{"compound": "one Cl atom on suspended h-BN monolayer with a four-atom hole around a removed N and its three neighbours, 6 rim dangling bonds each capped by one H", "method": "RPBE-D3(0) on r2SCAN+rVV10 geometries", "remark": "r2SCAN+rVV10 missed the one such barrier measured; the atom probably desorbs more easily than it passes; partly strain, at r2SCAN+rVV10's lattice constant", "permeation barrier across the sheet relative to the landing site [eV]": 1.25}
{"compound": "hexagonal La2O3", "space_group": "P-3m1", "system": "Ge_{La}, charge -2, spin 1/2, about C1 symmetry, nucleus: O with 5 La at 2.39 to 2.81 Å, 3.43 Å from the atom with the most spin", "method": "HSE06", "remark": "this charge is never the stable one", "isotropic ¹⁷O HFCC [MHz]": -9.53, "anisotropic ¹⁷O hyperfine coupling constant b (A∥ = a + 2b) [MHz]": -2.34, "¹⁷O quadrupolar coupling constant CQ [MHz]": 1.63, "quadrupolar asymmetry parameter ηQ": 0.22, "N↑ − N↓ in the atom's Voronoi cell [electrons]": 0.024, "s-projected spin magnetization within the atom's PAW sphere [electrons]": 0.001}
{"compound": "SiH2I on NiSi(111) with mixed Ni/Si termination and an iPr-dad precoverage of 0.6 per nm²", "system": "1.54 nm² cell, iPr-dad: 1,4-diisopropyl-1,4-diazabutadiene", "method": "RPBE//rev-vdW-DF2", "remark": "the same calculation in rev-vdW-DF2 missed its lab check on clean surfaces; the clean surface's cell may differ in width", "ΔE_ads relative to the clean surface (positive = weaker adsorption) [eV]": 0.01}
{"compound": "bare, unpassivated (101) surface of the anatase polymorph of TiO2", "system": "O atom (bonded to H and C; donating an H bond to O) of intact adsorbed acetic acid, adsorbate coverage of 0.86 per nm²", "method": "r2SCAN ΔSCF on r2SCAN+rVV10 geometries", "remark": "not checked against measurements", "O 1s binding energy shift relative to O bonded to H and C in gas-phase AcOH [eV]": -1.15, "ΔEB^IS(O 1s) with respect to O bound to H and C in gaseous AcOH [eV]": 0.68, "O 1s CLS final-state component relative to gas-phase AcOH O bound to H and C [eV]": -1.83}
{"compound": "reaction in which H2O2 in water oxidizes the silicon–germanium bond of the SiGe model cluster Si(GeH3)(OH)2-GeH3", "system": "extra explicit H2O: 2, etchant: 1 mol/L, reaction type: multistep oxidation", "method": "ωB97M-V/SMD//B3LYP-D4", "remark": "this method missed its lab check", "electronic complexation energy (reactant complex minus separated reactants) [kJ/mol]": -39.7, "electronic energy of TS1 (Si–O bond formation and 2 H transfers) relative to the separated reactants [kJ/mol]": 49.9, "ΔE_elec of the intermediate (adduct) vs. separated reactants [kJ/mol]": 11.2, "ΔE_TS2 vs. isolated reactants, Ge-O formation + Si-Ge scission + O-O scission + H transfer [kJ/mol]": 30.5, "electronic energy of the post-reaction complex with respect to the separated reactants [kJ/mol]": -518.4}
{"compound": "silanol-terminated SiO2 (α-cristobalite, (101) face) with 4.9 single ≡Si–OH sites per nm²", "system": "O atom (in C6H16O4V; bonded to H and V; accepting 2 H bonds from O, donating an H bond to O; one of 2 alike) of the adsorbed product of the step O-VO(OiPr)2* + H2O → O-V(OH)2(OiPr)2* (earlier: VO(OiPr)3 binds at O-H and loses OiPr as iPrOH), adsorbate coverage of 0.61 per nm²", "method": "r2SCAN+rVV10", "remark": "the product may have lower forms", "O–H bond length [Å]": 0.97, "O–V bond length [Å]": 1.92, "shortest H···acceptor distance among hydrogen bonds accepted from O [Å]": 1.76, "H···O hydrogen-bond length (as donor) [Å]": 1.85, "vertical distance above the highest heavy atom of the adsorbate-free surface [Å]": 0.7}
{"compound": "amorphous indium gallium zinc oxide with an atomic ratio of In:Ga:Zn = 1:4:1", "system": "O atom (bonded to 1 In and 2 Ga at 1.81 to 2.20 Å), undefected host, quenched structure no. 4", "method": "LAK on r2SCAN geometries", "remark": "such values missed their lab check; a learned potential made the glass; the sign means little, as η is near 1", "C_Q(¹⁷O) [MHz]": -4.46}
{"compound": "initially bare amorphous Al2O3 surface at an adsorbed HBr coverage of 9.9 nm⁻²", "system": "1.11 nm² slab cell", "method": "r2SCAN+rVV10", "remark": "a rebuilt layer, which a real surface needn't reach; one patch of a glass that a learned potential made", "mean q_Bader(O) before modification, lifted surface O bonded to 1 added H atoms [e]": -1.69, "⟨q_Bader⟩ after modification, lifted surface O bonded to 1 added H [e]": -1.53, "average length of the intact O–Al back bonds before surface modification (lifted surface O bonded to 1 added H) [Å]": 1.685, "O–Al bond length following modification, averaged over the intact back bonds of raised surface O bonded to 1 added H [Å]": 1.834}